{"formula": "ScAlN2", "sg": "P2/m", "xc": "DD-r2SCANH", "theoretical minimum direct band gap [eV]": 2.000}